| Crystal | System | Method | Remark | Result |
|---|---|---|---|---|
| Ir(CH2CHCH2)2(CH2CHCH) adsorbed on the Ir (100) facet | - | optB88-vdW//rev-vdW-DF2 | the same calculation in rev-vdW-DF2 missed its lab check | formation energy relative to Ir(s), CH4(g) and H2(g) 5.86 eV |
| atomic C adsorbed on Al/Cu-terminated η2-CuAl(001) (axes b < c < a) | - | r2SCAN+rVV10//rev-vdW-DF2 | the same calculation in rev-vdW-DF2 missed its lab check | ΔE_form (ref. CH4(g) and H2(g)) 2.75 eV |
| AlH(Me-amd) adsorbed on Al/Ru-terminated RuAl(110) | Me-amd: N,N'-dimethylacetamidinate | r2SCAN+rVV10//rev-vdW-DF2 | the same calculation in rev-vdW-DF2 missed its lab check; the slab's lower magnetic state isn't used | E_f (vs. Al(s), CH4(g), NH3(g), H2(g)) 1.18 eV |
| NH2NH adsorbed on Ru(0001) already carrying 9.8 CO adsorbates per square nanometre | 1.02 nm² cell | optB88-vdW//rev-vdW-DF2 | the same calculation in rev-vdW-DF2 missed its lab check on clean surfaces | ΔE_form (ref. NH3(g) and H2(g)) -0.30 eV; change in adsorption energy relative to the clean surface (positive = weaker binding) -0.38 eV |
| Rh(CH3)(PF3)2 adsorbed on the Rh (100) facet | - | RPBE//rev-vdW-DF2 | the same calculation in rev-vdW-DF2 missed its lab check; a bond is so stretched that an adsorbate may be little more than its pieces | formation energy with Rh(s), CH4(g), HF(g), PH3(g) and H2(g) as reference species -2.60 eV |
| CH2 adsorbed on Mo(110) already carrying 1.7 C6H6 adsorbates per square nanometre | 1.75 nm² cell | RPBE//rev-vdW-DF2 | the same calculation in rev-vdW-DF2 missed its lab check on clean surfaces | ΔE_form (ref. CH4(g) and H2(g)) 0.83 eV |